{"formula": "PdCoFe₂", "sg": "P4/mmm", "case": "ε_[100] = +1.6%, uniaxial", "xc": "RPBE", "net moment [μB/atom]": 2.00}
{"formula": "AlSc₂N₃", "sg": "Immm", "case": "biaxially strained by -3% in the (001) plane", "xc": "DFT (PBEsol)", "lowest optical phonon at the zone centre (negative if imaginary) [cm⁻¹]": 231.7}
{"formula": "rock-salt scandium mononitride", "sg": "Fm-3m", "case": "biaxially strained by -3% in the (001) plane", "xc": "DFT (PBEsol)", "lowest optical phonon at the zone centre (negative if imaginary) [cm⁻¹]": 223.0}
{"formula": "SrCaTi2O6", "sg": "P4/mmm", "xc": "DFT (PBE)", "volume [Å³/atom]": 12.0}
{"formula": "titanium mononitride", "case": "lattice parameters set to ZrN values", "xc": "DFT (PBEsol)", "elastic constant C44 [GPa]": 128.4}
{"formula": "MoSTe", "sg": "R3m", "case": "at 1 GPa", "xc": "TASK", "hole mass (harmonic mean over directions) [m_e]": 0.728}
{"formula": "Fe₃Rb₂GeF₁₂", "sg": "C2/m", "xc": "PBE+U", "energy of formation [eV/atom]": -2.79}
{"formula": "NiFBr", "sg": "R3m", "xc": "rev-vdW-DF2", "largest spin moment on one atom [μB]": 1.466}
{"formula": "In2Ga2PAs3", "sg": "Pm", "xc": "PET-OMat-S (machine-learned potential)", "lowest optical phonon at the zone centre (negative if imaginary) [cm⁻¹]": 47.93}
{"formula": "Pb2HfSnO6", "sg": "P4mm", "xc": "RPBE", "mean electron mass [m_e]": 0.38}
{"formula": "antifluorite Li2Se", "sg": "Fm-3m", "xc": "DFT (PBEsol)", "mean electron mass [m_e]": 0.37}
{"formula": "TlGeBrI2", "sg": "Cm", "xc": "DFT (r2SCAN)", "remark": "doubtful: it includes the strain energy of another functional's geometry", "energy of formation [eV/atom]": -0.67}